Simulation summary

crystal  space group  system  method  result
Pb3SnO4  Pm, monoclinic  (001) biaxial strain, ε = +2%  rev-vdW-DF2  lattice parameter along the a axis 5.685 angstrom; lattice constant b 4.769 angstrom; unit cell dimension c 5.856 angstrom; ρ 8.450 g/cm^3; mean nearest-neighbor separation 2.214 angstrom; shortest O–neighbor distance in the first coordination shell 2.104 angstrom
rock-salt GaN  Fm-3m  -4.5% biaxial strain in the (001) plane, other dimensions held  LDA  E_strained − E_unstrained 77.82 meV per atom; mean in-plane normal stress in the tension-positive convention -34.16 GPa